Calculations on Fm-3m PbSe(110) on Pnma GeSe(001) with r2SCAN+rVV10 yield a work of separation (WoS) of 0.34 J/m², a d<sub>min</sub> (film–substrate) of 2.54 Å and an interfacial dipole energy of -0.33 eV.

Calculations on bilayer In2Te5 with r2SCAN+rVV10 yield an out-of-plane interlayer stiffness of 43.1 GPa/nm, a tangential stiffness of 9.2 GPa/nm and an interlayer distance between facing atomic planes of 2.777 Å.

Calculations on hexagonal TaSi<sub>2</sub>(10-10) on cubic ErNiSb(100) with r2SCAN+rVV10 yield a d<sub>min</sub> (film–substrate) of 2.20 Å and an interfacial dipole energy of 0.20 eV.

Calculations on InAs(100) covered by ScIr with DFT (r2SCAN) yield an interface energy of 0.28 J/m².